Computed values

Si vacancy near the interface of coherently strained Ge on Si(001), 4.8 Å into the Si from interface 1, at a site bonded to 4 Si by HSE06 (remark: one site in one model; one charge is only metastable; this method missed its lab check) => vertical level above valence band of Ge (charge 0 to -1) 0.01 eV, relaxation energy after the vertical transition (charge 0 to -1) 0.21 eV, vertical level above valence band of Ge (charge -1 to 0) -0.36 eV, relaxation energy after the vertical transition (charge -1 to 0) 0.16 eV, mass-weighted displacement ΔQ between the charge states (0/-1) 3.8 amu^½ Å
GeO2/Ge(110) interface with a nearby oxygen vacancy, 0.3 Å into the amorphous GeO2 from interface 1, at a site bonded to 2 Ge by HSE06 (remark: one site in one model; one charge is only metastable; the carrier is trapped on other atoms nearby; this method missed its lab check; includes rebonding) => vertical level above valence band of Ge (charge -1 to 0) 0.15 eV, relaxation energy after the vertical transition (charge -1 to 0) 2.37 eV, mass-weighted displacement ΔQ between the charge states (0/-1) 16.1 amu^½ Å